Calculated properties

We ran r²SCAN with the gap of HSE06, with independent particles on CaIr₂O₆ (P3̄1m, no. 162) and found that its film k at 193 nm is 0.48 and its optical constant n of the film at a wavelength of 193 nm is 2.20. When Y₃CBi (Pm3̄m, no. 221) is calculated with r²SCAN+rVV10, with independent particles, the film k at 193 nm is 1.94 and the optical constant n of the film at a wavelength of 193 nm is 1.13. When Ca3Ag2Al7 (R-3m) is calculated with r²SCAN, with independent particles, the film k at 193 nm is 1.81, the optical constant n of the film at a wavelength of 193 nm is 0.67 and the layer thickness d (OD = 3, λ = 193 nm) is 64 nm. We ran r²SCAN+rVV10 with the gap of HSE06, with independent particles on Pb4GeTeS4 (R3m) and found that its film k at 193 nm is 1.77 and its optical constant n of the film at a wavelength of 193 nm is 0.95. We ran r²SCAN, with independent particles on hcp Pr (P63/mmc) and found that its film k at 193 nm is 1.34, its optical constant n of the film at a wavelength of 193 nm is 0.76 and its layer thickness d (OD = 3, λ = 193 nm) is 86 nm. We ran r²SCAN, with independent particles on CaTiAs₂ (R3̄m, no. 166) and found that its film k at 193 nm is 1.67, its optical constant n of the film at a wavelength of 193 nm is 1.57 and its layer thickness d (OD = 3, λ = 193 nm) is 65 nm. We ran r²SCAN+U with the gap of HSE06, with independent particles on NaV₃O₇ (C2, no. 5) and found that its film k at 193 nm is 1.18 and its optical constant n of the film at a wavelength of 193 nm is 2.04. When SnGe₃ (P4̄m2, no. 115) is calculated with r²SCAN, with independent particles, the film k at 193 nm is 2.43, the optical constant n of the film at a wavelength of 193 nm is 0.80 and the layer thickness d (OD = 3, λ = 193 nm) is 47 nm. When ScSbO₄ (Cmmm, no. 65) is calculated with r²SCAN+rVV10 with the gap of HSE06, with independent particles, the film k at 193 nm is 0.20 and the optical constant n of the film at a wavelength of 193 nm is 2.46. We ran r²SCAN, with independent particles on Ca₃Ag₂In₉ (Immm, no. 71) and found that its film k at 193 nm is 1.82 and its optical constant n of the film at a wavelength of 193 nm is 0.55. We ran r²SCAN, with independent particles on CaNiIn3 (Pnma) and found that its film k at 193 nm is 2.01, its optical constant n of the film at a wavelength of 193 nm is 0.80 and its layer thickness d (OD = 3, λ = 193 nm) is 57 nm. When Ga2Si (I41/amd) is calculated with r²SCAN, with independent particles, the film k at 193 nm is 2.38 and the optical constant n of the film at a wavelength of 193 nm is 0.12. We ran r²SCAN, with independent particles on ThRhCd₂ (Cmcm, no. 63) and found that its film k at 193 nm is 1.97 and its optical constant n of the film at a wavelength of 193 nm is 1.08. We ran r²SCAN, with independent particles on LuHfN₂ (R3̄m, no. 166) and found that its film k at 193 nm is 1.17, its optical constant n of the film at a wavelength of 193 nm is 2.45 and its layer thickness d (OD = 3, λ = 193 nm) is 89 nm. When MgPdBi₂ (P4/nmm, no. 129) is calculated with r²SCAN, with independent particles, the film k at 193 nm is 1.99, the optical constant n of the film at a wavelength of 193 nm is 0.90 and the layer thickness d (OD = 3, λ = 193 nm) is 57 nm. When TbDy2Ru (Pnma) is calculated with r²SCAN, with independent particles, the film k at 193 nm is 1.73, the optical constant n of the film at a wavelength of 193 nm is 1.05 and the layer thickness d (OD = 3, λ = 193 nm) is 65 nm.